First-principles data

Task: estimate the GGA-PBEsol result for In₇PAs₆ (#160).
Answer: lowest optical-branch frequency at the BZ center (negative for an imaginary mode) 24.68 cm-1

Task: estimate the GGA-PBEsol result for Ti₄GaB₂S (#187).
Answer: lowest optical-branch frequency at the BZ center (negative for an imaginary mode) 104.4 cm-1, e-ph resistivity at 300 K (I ∥ ab) 36.09 μΩ-cm, e-ph resistivity at 300 K (I ∥ c) 227.8 μΩ-cm, electron-phonon interaction constant lambda 0.710 and 300 K electron mean free path 3.501 nm

Q: What does GGA-PBEsol give for LiYPtPb (#216) (at the lattice parameters of LiYPtSn)?
A: The lowest optical-branch frequency at the BZ center (negative for an imaginary mode) is 116.2 cm-1 and the signed birefringence (n_ε − n_ω) is 0.000.

Q: What does HSE06 hybrid DFT give for NaScCdF₆ (#143)?
A: The lowest optical-branch frequency at the BZ center (negative for an imaginary mode) is 55.62 cm-1.